a-InGaZnO4 model prepared by cooling at 270 K/ps, O atom (neighbours Ga at 2.07 Å (which has 5 O), In at 2.16 Å (6 O), In at 2.16 Å (6 O), In at 2.19 Å (4 O); 2.85 Å from the defect) at an O vacancy (charge +1; the missing O was bonded to 1 In and 2 Zn; nearest metals Zn at 1.7 Å, In at 1.9 Å, Zn at 2.3 Å, In at 3.3 Å and Zn at 3.3 Å) / HSE06 on r2SCAN geometries (remark: not checked against measurements; a learned potential made the glass; it may ionize in a larger cell; this form is never the stable one in HSE06) / isotropic ¹⁷O hyperfine constant a_iso: -63.6 MHz / ¹⁷O hyperfine coupling Axx (smallest-magnitude principal value): -54.6 MHz / intermediate-magnitude principal component of the oxygen-17 hyperfine interaction: -54.8 MHz / principal ¹⁷O HFCC (largest in magnitude): -81.3 MHz